{"formula": "D022-TiGa3 (100) surface", "sg": "#139", "case": "5.7 Å film", "xc": "SCAN", "work function [eV]": 4.42}